Co3S2Sn2 (R-3m)
functional: DFT-r2SCAN
S quadrupolar coupling constant CQ (absolute value): 5.90 MHz
highest ν_NQR(S): 2.95 MHz

Hf3N4Zr (P6_3/mmc)
functional: DFT-r2SCAN
shear modulus G: 174 GPa
elastic modulus (E): 430 GPa
Poisson's ratio ν: 0.24
mass density: 12.1 g/cm3
bulk modulus under hydrostatic loading: 272 GPa
A^U: 0.03

CdSn2Br6 (R-3m)
functional: r2SCAN+rVV10
atomic volume: 31.9 Å3/atom

Pt2S3 (R-3m)
functional: r2SCAN+rVV10
abs. cross section per particle volume (small sphere in water, 400–700 nm): 13 μm²/μm³
abs. cross section per particle volume (small sphere in water, 700–1350 nm): 4.6 μm²/μm³